First-principles data

Q: What does optB88-vdW//rev-vdW-DF2 give for CH3CH(CH3)OH* decomposition to CH3C(CH3)OH* + H* over Ru(0001) in the presence of coadsorbed ethylcyclopentadienyl (EtCp) at 1.9 nm⁻² (1.59 nm² cell) (remark: the same calculation in rev-vdW-DF2 missed its lab check on clean surfaces' barriers; the clean surface's cell may differ in width)?
A: The transition-state destabilization relative to the clean surface, both energies referenced to the gas (positive = less stable) is 0.27 eV.

Task: estimate the optB88-vdW//rev-vdW-DF2 result for the surface reaction MoOCl4_ads → MoOCl3_ads + Cl_ads on Mo(110) with 10.7 × 10¹⁴ cm⁻² of preadsorbed NH (1.12 nm² cell) (remark: the same calculation in rev-vdW-DF2 missed its lab check on clean surfaces' barriers; the layer rearranges into a higher form than its reference, and a lower one may exist; the clean surface's value is doubtful).
Answer: transition-state destabilization relative to the clean surface, both energies referenced to the gas (positive = less stable) 2.81 eV